DFT (LDA) run on tetragonal AuGaO2 in No. 99 finished: avg. Fermi velocity v_F = 2.247 10⁵ m/s
DFT (PBE) run on hexagonal AsTe in No. 194, started as wurtzite finished: avg. Fermi velocity v_F = 5.498 10⁵ m/s, E − E_rocksalt = 171.2 meV/atom
DFT (PBEsol) run on trigonal EuGeN2 in No. 156, +2.4% uniaxial strain along [1-100], other dimensions held finished: avg. Fermi velocity v_F = 0.933 10⁵ m/s, max. atomic spin moment m_s = 6.372 μ_B, E_strained − E_unstrained = 2.676 meV/atom, tension-positive uniaxial stress = 2.396 GPa
DFT (PBEsol) run on cubic titanium trialuminide in No. 221, on the lattice of HfAl3 (remark: doubtful) finished: avg. Fermi velocity v_F = 4.916 10⁵ m/s
DFT (LDA) run on trigonal Cd2SbBr in No. 156, on the lattice of Cd2AsBr (remark: doubtful) finished: avg. Fermi velocity v_F = 5.181 10⁵ m/s
RPBE run on cubic Li2AgPd in No. 225 (remark: doubtful) finished: avg. Fermi velocity v_F = 8.711 10⁵ m/s
DFT (PBE) run on CsCl-type ZrRu, at 8 GPa (remark: doubtful) finished: avg. Fermi velocity v_F = 6.761 10⁵ m/s
LAK run on rhombohedral Hg2TeS in No. 166, on the lattice of Pb2TeS (remark: doubtful) finished: avg. Fermi velocity v_F = 4.754 10⁵ m/s
DFT (PBEsol) run on L12 Ni3Pd (remark: doubtful) finished: avg. Fermi velocity v_F = 2.450 10⁵ m/s
DFT (PBEsol) run on L12 LuAl3 (remark: doubtful) finished: avg. Fermi velocity v_F = 7.036 10⁵ m/s
DFT (LDA) run on hcp magnesium in No. 194, -3.6% biaxial strain in the (11-20) plane, other dimensions held finished: avg. Fermi velocity v_F = 9.960 10⁵ m/s
DFT (LDA) run on hcp cobalt in No. 194, +3.6% biaxial strain in the (0001) plane, other dimensions held (remark: doubtful) finished: avg. Fermi velocity v_F = 3.253 10⁵ m/s
DFT (r2SCAN) run on LiPb in Fd-3m (remark: doubtful) finished: avg. Fermi velocity v_F = 6.653 10⁵ m/s
DFT (r2SCAN) run on trigonal LaY in No. 156, +1.5% shear strain between [1-100] and [11-20] (remark: doubtful) finished: avg. Fermi velocity v_F = 2.301 10⁵ m/s
DFT (PBEsol) run on monoclinic MoAg in No. 11 (remark: doubtful) finished: avg. Fermi velocity v_F = 4.728 10⁵ m/s
DFT (LDA) run on hexagonal NiAg in No. 187 finished: avg. Fermi velocity v_F = 2.846 10⁵ m/s
DFT (r2SCAN) run on TiS in P-6m2 finished: avg. Fermi velocity v_F = 2.635 10⁵ m/s
DFT (PBE) run on cubic CoPt in No. 221, on the lattice of CoFe (remark: doubtful) finished: avg. Fermi velocity v_F = 2.743 10⁵ m/s
DFT (PBEsol) run on cubic RuCo in No. 221 finished: avg. Fermi velocity v_F = 3.170 10⁵ m/s, spin polarization near the Fermi level = -52.12 %, max. atomic spin moment m_s = 1.300 μ_B, energy relative to the CuPt-type phase = 158.8 meV/atom
DFT (LDA) run on trigonal WMoN2 in No. 156, -3% biaxial strain in the (10-10) plane (remark: doubtful: the k-mesh, or the interpolation on it, may be too coarse) finished: avg. Fermi velocity v_F = 3.521 10⁵ m/s
DFT (r2SCAN) run on cubic rhenium trioxide in No. 221, -1% uniaxial strain along [001] finished: avg. Fermi velocity v_F = 8.848 10⁵ m/s, E_strained − E_unstrained = 2.895 meV/atom, tension-positive uniaxial stress = -6.685 GPa
DFT (LDA) run on rhombohedral thallium gallium telluride in No. 166 (remark: doubtful) finished: avg. Fermi velocity v_F = 6.877 10⁵ m/s
DFT (PBE) run on HfAl3 in Pm-3m, on the lattice of HfRh3 (remark: doubtful) finished: avg. Fermi velocity v_F = 7.930 10⁵ m/s
DFT (PBE) run on FeCo2Ni in P4/mmm, on the lattice of FePt2Ni finished: avg. Fermi velocity v_F = 2.797 10⁵ m/s, spin polarization near the Fermi level = -73.60 %, max. atomic spin moment m_s = 2.983 μ_B
DFT (PBE) run on TiNb in Pm-3m (remark: doubtful) finished: avg. Fermi velocity v_F = 3.733 10⁵ m/s
DFT (PBEsol) run on LaO in Fm-3m, on the lattice of CeO finished: avg. Fermi velocity v_F = 7.962 10⁵ m/s, shear modulus (VRH average) = 82.90 GPa, VRH-averaged elastic modulus E = 221.1 GPa, elastic stiffness c11 = 451.0 GPa, elastic stiffness c12 = 107.0 GPa, elastic stiffness c44 = 48.42 GPa
rev-vdW-DF2 run on hexagonal ThZn2 in No. 191, +2.4% shear strain between [1-100] and [11-20] (remark: doubtful) finished: avg. Fermi velocity v_F = 3.288 10⁵ m/s
DFT (PBE) run on FeAg3 in Pmm2 (remark: doubtful) finished: avg. Fermi velocity v_F = 3.235 10⁵ m/s
optB88-vdW run on 1T-GeSe2 in P-3m1, on the lattice of SnSe2 finished: avg. Fermi velocity v_F = 3.195 10⁵ m/s
DFT (PBE) run on rhombohedral AgGaOSe in No. 160 (remark: doubtful) finished: avg. Fermi velocity v_F = 4.431 10⁵ m/s
WC run on rock-salt zirconium nitride (remark: doubtful) finished: avg. Fermi velocity v_F = 10.35 10⁵ m/s
DFT (r2SCAN) run on B1 cerium monosulfide finished: avg. Fermi velocity v_F = 1.345 10⁵ m/s, shear modulus (VRH average) = 55.61 GPa, VRH-averaged elastic modulus E = 138.4 GPa, elastic stiffness c11 = 241.6 GPa, elastic stiffness c12 = 14.61 GPa, elastic stiffness c44 = 32.97 GPa